{"compound": "(100) Ag1 Cu2 Ni1 surface", "space_group": "#139", "system": "d_slab = 9.3 Å", "method": "r2SCAN+rVV10", "DOS near EF (about ±0.2 eV) [states/eV per atom]": 0.504}
{"compound": "(101) Ga3 Nb4 Ta1 surface", "space_group": "#140", "system": "d_slab = 6.8 Å", "method": "r2SCAN", "E_surf [J/m^2]": 2.29}
{"compound": "paramelaconite (Cu₄O₃)", "system": "beryllium at the copper position (BeCu) (4-fold site), 6.25% Be substitution", "method": "LDA+U", "DOS near EF (about ±0.4 eV) [states/eV per atom]": 0.043, "spin polarization around the Fermi energy [%]": -40.60, "cell spin magnetic moment [μB]": 6.988, "highest spin moment of any atom [μB]": 0.632}
{"compound": "Ni3 Pt4 Ta2", "system": "(001) slab, approximately 8 Å thick, indexed in the ordered unit cell, with Pd on the outermost Ni sites", "method": "HSE06", "work function Φ [eV]": 4.72}
{"compound": "(010) Hf1 Nb1 Zr3 surface", "space_group": "#2", "system": "d_slab = 21.0 Å", "method": "r2SCAN", "work function Φ [eV]": 3.74}
{"compound": "As3 Ga4 N1", "space_group": "#38", "system": "neutral vacancy on the nitrogen sublattice (VN), 32-site supercell", "method": "HSE12s", "DOS near EF (about ±0.4 eV) [states/eV per atom]": 0.096}
{"compound": "(112̄0) Ag1 Al7 surface", "space_group": "#166", "system": "d_slab = 7.2 Å", "method": "SOGGA", "remark": "doubtful: it includes the strain energy of another functional's geometry", "E_surf [J/m^2]": 1.25}
{"compound": "(100) Co1 Fe7 surface", "space_group": "#139", "system": "d_slab = 4.0 Å", "method": "HSE06", "remark": "doubtful: it includes the strain energy of another functional's geometry", "E_surf [J/m^2]": 2.26}
{"compound": "Hf1 Ni2 Si2", "space_group": "#139", "system": "zinc at the silicon position (ZnSi), 1 of 10 replaced", "method": "LDA", "remark": "doubtful: it includes the strain energy of another functional's geometry", "energy of substitution [eV]": 1.69}
{"compound": "Heusler FeCo₂Ge", "space_group": "#225", "system": "arsenic at the cobalt position (AsCo), 1 of 16 replaced", "method": "r2SCAN", "DOS near EF (about ±0.4 eV) [states/eV per atom]": 0.419, "spin polarization around the Fermi energy [%]": -29.55, "cell spin magnetic moment [μB]": 47.16, "highest spin moment of any atom [μB]": 3.158}
{"compound": "Au1 Ga1 Sn1 Zr1", "space_group": "#47", "system": "zinc at the gallium position (ZnGa), 1 of 8 replaced", "method": "r2SCAN", "DOS near EF (about ±0.4 eV) [states/eV per atom]": 0.392}
{"compound": "(0001) As1 Li3 surface", "space_group": "#194", "system": "d_slab = 11.7 Å", "method": "PBEsol", "calculated smallest valence-to-conduction band gap at the same k-point [eV]": 1.343}